Computed values

hexagonal AsHfMo(10-10) surface in P-62m, #189, 18.3 Å thick film by WC => D(E) averaged from about 0.2 eV below to about 0.2 eV above E_F 0.535 states/eV per atom
monoclinic Mo3W4 in C2/m, #12 by HSEsol => D(E) averaged from about 0.2 eV below to about 0.2 eV above E_F 0.368 states/eV per atom